amorphous gallium zinc oxide with an atomic Ga:Zn ratio of 2:1, O atom (bonded to 1 Ga and 3 Zn; 3.19 Å from the defect) at an O vacancy with one H 3.0 Å away (charge -1; as H on metal; the missing O was bonded to 2 Ga and 2 Zn; the metals nearest to the vacant site are Ga at 1.1 Å, Ga at 1.7 Å, Zn at 2.5 Å, Ga at 3.2 Å and Zn at 3.4 Å) | HSE06 on r2SCAN geometries (remark: such values missed their lab check; a learned potential made the glass; metals trap two of the electrons; includes a lasting rearrangement of the glass) | electric quadrupole coupling constant C_Q of the O-17 nucleus: 3.81 MHz
In-Ga-Zn oxide (amorphous, 1:4:1 metal atomic ratio), O atom (bonded to 3 Ga; 2.81 Å from the defect) at an O vacancy with one H 2.6 Å away (charge -1; as H on metal; the missing O was bonded to 1 In and 2 Ga; the metals nearest to the vacant site are Ga at 1.4 Å, In at 1.9 Å, Ga at 2.1 Å, Zn at 3.1 Å and Ga at 3.4 Å) | DFT-r2SCAN (remark: such values missed their lab check; a learned potential made the glass; metals trap two of the electrons, and in HSE06 such forms are almost never as stable as charge +1) | electric quadrupole coupling constant C_Q of the O-17 nucleus: 4.22 MHz | EFG asymmetry parameter η: 0.58